Calculated properties

formula	symmetry	case	theory	remark	interatomic distance for the most elongated Al–Al neighbor pair under 18% tensile strain [Å]	interatomic distance for the most elongated Al–Al neighbor pair under 21% tensile strain [Å]	interatomic distance for the most elongated Al–Al neighbor pair under 24% tensile strain [Å]	interatomic distance for the most elongated Al–Al neighbor pair under 27% tensile strain [Å]
Al	Fm-3m	in uniaxial strain normal to (111), lateral lattice held	r²SCAN	past the first instability in r2SCAN	3.167	3.227	3.287	3.347